{"compound": "RbAlCl4", "space_group": "Pnma", "method": "DFT-r2SCAN", "magnetic moment [μB/atom]": 0.0}